Computed values

anti-Ruddlesden-Popper Ca4Sb2O (I4/mmm) | GW (G0W0@r²SCAN) | calculated direct gap Eg,dir 2.502 eV